DFT results

Ba2TiO4 [I4/mmm] / TASK (remark: doubtful) / effective mass of electrons 0.74 m0